First-principles data

Crystal & Case & Theory & Remark & Result \\
\hline
clean Si(111)-2×2 with adatoms & band of the wag of SiH2 bonded to Cl and Si (one mode per cell) at the reacting site after the step SiH2Cl2(g) → SiH2Cl* + Cl* (at an adatom and the nearest rest atom (bare Si and bare Si)), 1.5 nm² cell & GGA-PBEsol & not checked against measurements; the product may have lower forms; rough, from few k-points & IR intensity per cell summed over both in-plane directions 35 km/mol \\
α-cristobalite SiO2(101) with 4.9 Si-CH3 per nm² & band of the rock of CH3 bonded to Si (mixed with the motion of the slab's own bonds; 16 modes per cell), 1.6 nm² cell & r2SCAN+rVV10 & not checked against measurements; less sure, as it couples to atoms that were held & surface-normal component of the infrared intensity per cell 170 km/mol \\
β-Si$_{3}$N$_{4}$(0001) with 6.0 NH$_{2}$/nm² and 6.0 NH/nm² & band of the Si-N stretch of NH2 bonded to Si (mixed with the motion of the slab's own bonds; 2 modes per cell) at the reacting site before the step N-H* + SiMe2(NMe2)2 → N-SiMe2(NMe2)* + HNMe2, cell covering 1.5 square nanometres & r2SCAN+rVV10 & not checked against measurements & surface-normal component of the infrared intensity per cell 45 km/mol \\